We ran RPBE on Pd$_{3}$S$_{2}$ in R32, No. 155 (remark: on (10−14)) and found that its double layer's capacitance in RPBE is 13.2 μF/cm² and its potential of zero charge in RPBE is 0.42 V.

We ran RPBE on Cu$_{23}$Ag$_{17}$ in P1, No. 1 (remark: on (001)) and found that its double layer's capacitance in RPBE is 17.8 μF/cm² and its potential of zero charge in RPBE is -0.35 V.

We ran RPBE on InSb$_{4}$Te$_{7}$ in P$\bar{3}$m1, No. 164 (remark: on (0001)) and found that its double layer's capacitance in RPBE is 11.5 μF/cm² and its potential of zero charge in RPBE is -0.27 V.

We ran RPBE on L12 Cu3Au in Pm-3m (remark: on (111)) and found that its double layer's capacitance in RPBE is 18.2 μF/cm² and its potential of zero charge in RPBE is -0.06 V.

We ran RPBE on ullmannite-type PdSbS in P2$_{1}$3, No. 198 (remark: on (100)) and found that its double layer's capacitance in RPBE is 13.9 μF/cm² and its potential of zero charge in RPBE is -0.05 V.

When TiRu4Al3 in I4/mmm is calculated with RPBE (remark: on (114)), the double layer's capacitance in RPBE is 20.9 μF/cm² and the potential of zero charge in RPBE is -0.48 V.

When Pd$_{2}$BiTe in P$\bar{6}$m2, No. 187 is calculated with RPBE (remark: on (11−22)), the double layer's capacitance in RPBE is 15.3 μF/cm² and the potential of zero charge in RPBE is -0.45 V.